Substitutional tin on the aluminum site (site 2 of 2) in rhombohedral Al₂InGaO₆ (R3) (1/8 substitution) was studied in r²SCAN, where its lattice parameter a equals 5.070 Å, its lattice parameter c equals 13.52 Å, its mean dopant-site bond length (CN = 6) equals 2.082 Å and its volumetric strain based on volume per atom equals 3.895 %.
Substitutional arsenic on the carbon site (site 1 of 6) in trigonal TaSiC₂ (P3m1) (1/24 substitution) was studied in r²SCAN, where its lattice parameter a equals 3.246 Å, its lattice parameter c equals 16.46 Å, its mean dopant-site bond length (CN = 4) equals 2.238 Å and its volumetric strain based on volume per atom equals 2.617 %.
Substitutional magnesium on the aluminum site in rhombohedral InGa₂AlO₆ (R3) (1/4 substitution) was studied in PBE, where its lattice parameter a equals 5.160 Å, its lattice parameter c equals 13.79 Å, its mean dopant-site bond length (CN = 6) equals 2.098 Å and its volumetric strain based on volume per atom equals 1.650 %.
Hf3Ti2N5 (R-3m) was studied in PBE, where its lattice parameter a equals 3.150 Å and its lattice parameter c equals 38.23 Å.
Substitutional chlorine on the carbon site in rhombohedral VNbCN (R3m) (1/7 substitution) was studied in PBE, where its lattice parameter a equals 3.104 Å, its lattice parameter c equals 15.06 Å, its mean dopant-site bond length (CN = 6) equals 2.510 Å and its volumetric strain based on volume per atom equals 3.968 %.
Within PBE, O substituting for F in H4AsF (P63mc) (1 in 6) is found to have a lattice parameter a of 6.244 Å, a lattice parameter c of 9.960 Å, an average distance from the dopant site to its nearest neighbor of 0.985 Å and a volumetric strain based on volume per atom of 1.479 %.
monoclinic MnNiP₂S₆ (C2) was studied in rev-vdW-DF2, where its lattice parameter a equals 5.892 Å, its cell parameter along the b axis equals 10.20 Å, its lattice parameter c equals 6.653 Å, its ρ equals 3.196 g/cm³, its average nearest-neighbour interatomic distance equals 2.142 Å and its angle between the a and c axes of the conventional cell equals 107.1 degrees.
monoclinic In₂GaSe₂S (Cm) was studied in PBE+D3(BJ), where its lattice parameter a equals 19.76 Å, its cell parameter along the b axis equals 3.884 Å, its lattice parameter c equals 9.319 Å, its ρ equals 5.076 g/cm³, its average nearest-neighbour interatomic distance equals 2.526 Å and its angle between the a and c axes of the conventional cell equals 116.4 degrees.
monoclinic In₂GaPAs₂ (Cm) was studied in PBEsol, where its lattice parameter a equals 13.74 Å, its cell parameter along the b axis equals 4.146 Å, its lattice parameter c equals 5.885 Å, its ρ equals 5.258 g/cm³, its average nearest-neighbour interatomic distance equals 2.456 Å and its avg. distance from Ga to its 4 NNs equals 2.442 Å.
Within PBEsol, Zn substituting for Ag (site 2 of 3) in NaAgCl2 (P3m1) (1 in 9) is found to have a lattice parameter a of 3.948 Å, a lattice parameter c of 18.77 Å, a mean dopant-site bond length (CN = 6) of 2.743 Å and a volumetric strain based on volume per atom of 0.336 %.
Within PBE+D3(BJ), substitutional silicon on the gallium site (next to 1 Ga and 3 Se) in hexagonal ordered GaSe₀.₅S₀.₅ (P-6m2) (1/16 substitution) is found to have a lattice parameter a of 3.703 Å, a lattice parameter c of 15.53 Å, a mean dopant-site bond length (CN = 4) of 2.390 Å and a volumetric strain based on volume per atom of -0.297 %.
Within r²SCAN, monoclinic In₂GaAl₂Sb₅ (Cm) is found to have a lattice parameter a of 7.727 Å, a cell parameter along the b axis of 22.38 Å and a lattice parameter c of 4.464 Å.
hexagonal LuThAl₆ (P-6m2) was studied in r²SCAN, where its lattice parameter a equals 6.363 Å, its lattice parameter c equals 4.565 Å, its ρ equals 5.901 g/cm³, its average nearest-neighbour interatomic distance equals 2.825 Å and its minimum nearest-neighbour distance equals 2.691 Å.
Within PBE, Sb substituting for Si in MoSiC2 (P63mc) (1 in 8) is found to have a lattice parameter a of 3.134 Å, a lattice parameter c of 11.33 Å, a mean dopant-site bond length (CN = 4) of 2.129 Å and a volumetric strain based on volume per atom of 2.603 %.
trigonal TiTaAlC (P-3m1) was studied in PBE, where its lattice parameter a equals 3.080 Å, its lattice parameter c equals 13.86 Å, its ρ equals 7.810 g/cm³, its average nearest-neighbour interatomic distance equals 2.330 Å and its minimum nearest-neighbour distance equals 2.114 Å.
Ti substituting for Nb in TaNbCN (R3m) (1 in 7) was studied in PBE, where its lattice parameter a equals 3.146 Å, its lattice parameter c equals 15.46 Å, its mean dopant-site bond length (CN = 6) equals 2.214 Å and its volumetric strain based on volume per atom equals -0.813 %.
Substitutional carbon on the nitrogen site in tetragonal WRuN (P4/nmm) (x_C = 12.5%) was studied in PBE, where its lattice parameter a equals 2.837 Å, its lattice parameter c equals 8.782 Å, its mean dopant-site bond length (CN = 5) equals 2.060 Å and its volumetric strain based on volume per atom equals 0.735 %.
monoclinic Fe₃CoB₄ (Pm) was studied in PBE, where its lattice parameter a equals 3.971 Å, its cell parameter along the b axis equals 2.970 Å, its lattice parameter c equals 5.368 Å and its angle between the a and c axes of the conventional cell equals 90.39 degrees.
Within PBEsol, monoclinic ordered Ge₀.₃₇₅Si₀.₆₂₅ (Cm) is found to have a lattice parameter a of 12.96 Å, a cell parameter along the b axis of 3.911 Å and a lattice parameter c of 6.762 Å.
monoclinic Ge₂Bi₃SbTe₈ (Pm) was studied in rev-vdW-DF2, where its lattice parameter a equals 7.527 Å, its cell parameter along the b axis equals 4.343 Å, its lattice parameter c equals 14.02 Å, its ρ equals 7.051 g/cm³, its average nearest-neighbour interatomic distance equals 3.022 Å and its angle between the a and c axes of the conventional cell equals 100.2 degrees.
Bi substituting for Sn (next to 1 S and 5 Se) in TiSn2SSe5 (Cm) (1 in 6) was studied in PBE+D3(BJ), where its lattice parameter a equals 13.44 Å, its cell parameter along the b axis equals 3.695 Å, its lattice parameter c equals 8.858 Å, its mean dopant-site bond length (CN = 6) equals 2.828 Å and its volumetric strain based on volume per atom equals 1.374 %.
Pd2Ni3 (C2/m) was studied in PBE, where its lattice parameter a equals 8.763 Å, its cell parameter along the b axis equals 2.672 Å, its lattice parameter c equals 6.446 Å, its ρ equals 10.09 g/cm³, its average nearest-neighbour interatomic distance equals 2.545 Å and its angle between the a and c axes of the conventional cell equals 121.9 degrees.
rhombohedral ordered Ga₀.₅Al₀.₅P (R3m) was studied in PBE, where its lattice parameter a equals 3.894 Å and its lattice parameter c equals 19.07 Å.
Substitutional arsenic on the bismuth site in a sheet of LaBiO₂I₂ (1/4 substitution) was studied in PBE, where its lattice parameter a equals 4.172 Å, its height difference Δz between the highest and lowest atoms equals 6.228 Å, its mean dopant-site bond length (CN = 4) equals 2.352 Å and its areal strain based on area per atom equals 3.136 %.